First-principles data

| crystal | case | method | remark | result |
|---|---|---|---|---|
| decomposition of adsorbed CH$_3$CH(CH$_3$)NCCHNC(C)CH$_3$ to adsorbed CH$_3$CH(CH$_3$)NCCHN and adsorbed CH$_3$CC on Al/Co-terminated CoAl(110) | - | r²SCAN+rVV10//rev-vdW-DF2 | the same calculation in rev-vdW-DF2 missed its lab check; the program warned about an electronic state; the slab's lower magnetic state isn't used | activation barrier from the adsorbed reactant 0.73 eV |
| CH$_2$C(CH)O(ads) → CHC(CH)O(ads) + H(ads) on the Ru(10$\bar{1}$5) surface | - | optB88-vdW//rev-vdW-DF2 | the same calculation in rev-vdW-DF2 missed its lab check | activation barrier from the adsorbed reactant 0.78 eV |
| the reaction MoO(PhEt)* → MoO* + PhEt* on Mo(110) | PhEt: ethylbenzene | optB88-vdW//rev-vdW-DF2 | the same calculation in rev-vdW-DF2 missed its lab check; the saddle has no imaginary mode on a rigid slab | activation barrier from the adsorbed reactant 0.60 eV |
| Al(CH$_3$)BrCl* -> Al(CH$_3$)Cl* + Br* on γ-TiAl(110) with Al termination | - | r²SCAN+rVV10//rev-vdW-DF2 | the same calculation in rev-vdW-DF2 missed its lab check; the slab's lower magnetic state isn't used | activation barrier from the adsorbed reactant 0.15 eV; energy of the transition state relative to the gas-phase reactant -1.74 eV |
| CCHCH$_2$CHCCH$_2$CH$_2$CHO(ads) → CCHCH$_2$CHCCH$_2$CH$_2$CO(ads) + H(ads) on the Ir(111) surface | - | rev-vdW-DF2 | this method missed its lab check | activation barrier from the adsorbed reactant 0.16 eV |
| elementary step CH$_3$NH(ad) → CH$_3$(ad) + NH(ad) on ε-TaN(10$\bar{1}$1) terminated by N atoms | - | rev-vdW-DF2 | this method missed its lab check | activation barrier from the adsorbed reactant 1.31 eV |
| reaction C2H6* → 2 CH3* on Al-terminated θ-CuAl2(001) | - | RPBE//rev-vdW-DF2 | - | activation barrier from the adsorbed reactant 2.96 eV; energy of the transition state relative to the gas-phase reactant 3.04 eV |
| SiH$_2$Br$_2$* → SiHBr$_2$* + H* on the Si-terminated tetragonal WSi$_2$(112) surface | - | RPBE//rev-vdW-DF2 | the reactant is unbound in this method, so this means little | activation barrier from the adsorbed reactant 0.68 eV |
| the reaction Ru(PF3)4* → Ru(PF3)3* + PF3* on Al-terminated RuAl(100) | - | RPBE//rev-vdW-DF2 | - | activation barrier from the adsorbed reactant 1.13 eV |
| CH$_3$C(a) → CH$_2$C(a) + H(a) on the (110) face of CsCl-prototype RuSi terminated by both Ru and Si | - | RPBE//rev-vdW-DF2 | - | activation barrier from the adsorbed reactant 0.60 eV |
| HCOOH* → CHOH* + O* on Rh(111) already carrying 3.0 × 10¹⁴ CH$_2$CHCH$_2$/cm² | surface cell area 1.01 nm² | RPBE//rev-vdW-DF2 | the reactant is unbound in this method, so this means little | activation barrier from the adsorbed reactant 1.13 eV |
| N$_2$H$_4$(ads) → NH$_2$NH(ads) + H(ads) on the Ni(111) surface | - | RPBE//rev-vdW-DF2 | - | activation barrier from the adsorbed reactant 0.99 eV; energy of the transition state relative to the gas-phase reactant 0.60 eV |
| the reaction MoO2(NH2)* → MoO(NH)(OH)* on Mo/N-terminated β-Mo2N(001) | - | r²SCAN+rVV10//rev-vdW-DF2 | the same calculation in rev-vdW-DF2 missed its lab check | activation barrier from the adsorbed reactant 1.58 eV |
| surface reaction SiHF* → SiF* + H* on the Si-terminated PtSi(011) surface (axes b < a < c) | - | RPBE//rev-vdW-DF2 | the barrier may be too low, as DFT didn't follow the whole path | activation barrier from the adsorbed reactant 0.58 eV |
| the reaction CNH* → NH* + C* on Si-terminated tetragonal MoSi2(112) | - | r²SCAN+rVV10//rev-vdW-DF2 | the same calculation in rev-vdW-DF2 missed its lab check; the barrier may be too low, as DFT didn't follow the whole path | activation barrier from the adsorbed reactant 1.02 eV |
| decomposition of surface-bound Ti(CH$_2$)Cl$_3$ to surface-bound TiCl$_3$ and CH$_2$ on aluminum-terminated Al$_3$Ti(110) | - | r²SCAN+rVV10//rev-vdW-DF2 | the same calculation in rev-vdW-DF2 missed its lab check | activation barrier from the adsorbed reactant 0.76 eV |